Within MS2, the (11-20) surface of CsAsF6 (R-3) (11.1 Å film) is found to have an ionization potential of 9.47 eV.